SnPt₃Te₈ (space group P2/m, No. 10)
functional: r2SCAN
remark: doubtful: it includes the strain energy of another functional's geometry
E − E(P3̄m1 ordering): 3.846 meV/atom

CaCePd₂As₂ (space group Pnnm, No. 58)
functional: r2SCAN
remark: doubtful: it includes the strain energy of another functional's geometry
E − E(P3̄m1 ordering): 4.132 meV/atom

MnFe (space group P6mm, No. 183)
functional: rev-vdW-DF2
remark: doubtful: it includes the strain energy of another functional's geometry
E − E(P3̄m1 ordering): 446.6 meV/atom